rock-salt HfN (Fm-3m) (-2.4% biaxial strain in the (110) plane) was studied in PBE+SOC, where its density of states within about 0.2 eV of the Fermi level equals 0.283 states/eV per atom and its mean Fermi velocity equals 11.04 10⁵ m/s.
LaNi2B2C (I4/mmm) was studied in TPSS, where its density of states within about 0.2 eV of the Fermi level equals 0.379 states/eV per atom.
fluorite cadmium fluoride (under biaxial strain of +0.8% in the (001) plane) was studied in PBEsol, where its lowest optical phonon at the zone centre (negative if imaginary) equals 209.7 cm⁻¹.
w-boron nitride (P6₃mc) (+2.25% [112̄0]/[0001] shear strain) was studied in WC, where its electron effective mass equals 0.41 m_e.